{"compound": "rhombohedral KCa4P2I3", "space_group": "R-3m", "method": "DFT-r2SCAN", "shear modulus [GPa]": 20, "Young's modulus [GPa]": 49}
{"compound": "hexagonal Mg2W3O8", "space_group": "P6_3mc", "method": "DFT-HSE06", "theoretical least direct gap [eV]": 3.08, "theoretical band gap with spin-orbit coupling [eV]": 2.96}
{"compound": "orthorhombic TlV8Se14S2", "space_group": "Pmm2", "method": "DFT-r2SCAN", "net magnetic moment [μB/atom]": 0.00}
{"compound": "orthorhombic Ni11Ge2BTe3(001) surface", "space_group": "Amm2", "method": "DFT-r2SCAN", "surface energy [J/m2]": 0.18}
{"compound": "InMoO4", "space_group": "P-3m1", "method": "DFT-HSE06", "theoretical band gap [eV]": 4.10}
{"compound": "Pd3S", "space_group": "Cmcm", "method": "DFT-HSE06", "theoretical band gap [eV]": 0.00}
{"compound": "SrAcAlTiO6", "space_group": "P4/nmm", "system": "(102) surface", "method": "DFT-r2SCAN", "surface energy [J/m2]": 1.39}
{"compound": "hexagonal Sc3Ni13B2", "space_group": "P6/mmm", "method": "DFT-r2SCAN", "volume [Å³/atom]": 11.8}
{"compound": "hexagonal Be3TaN3", "space_group": "P6_3/mmc", "method": "DFT-HSE06", "theoretical band gap [eV]": 0.07}
{"compound": "rhombohedral PdBi3", "space_group": "R-3m", "method": "DFT-r2SCAN", "shear modulus [GPa]": 7, "Young's modulus [GPa]": 19}
{"compound": "Sr2MgGeO5", "space_group": "Ima2", "method": "DFT-r2SCAN", "volume [Å³/atom]": 14.0}
{"compound": "tetragonal Ti2Si2AsTe", "space_group": "P4mm", "method": "DFT-r2SCAN", "shear modulus [GPa]": 75, "Young's modulus [GPa]": 182}
{"compound": "hexagonal CsScSe2", "space_group": "P6_3/mmc", "method": "DFT-HSE06", "volume [Å³/atom]": 29.2}
{"compound": "Pt11Ge6", "space_group": "Amm2", "system": "neutral Pt vacancy", "method": "DFT-r2SCAN", "change of the net moment by a vacancy [μB]": 0.00}
{"compound": "orthorhombic YB2C", "space_group": "Pbam", "method": "DFT-r2SCAN", "shear modulus [GPa]": 148, "Young's modulus [GPa]": 350}
{"compound": "cubic potassium orthovanadate(111) surface", "space_group": "P2_13", "method": "DFT-r2SCAN", "remark": "may be polar", "surface energy [J/m2]": 0.40}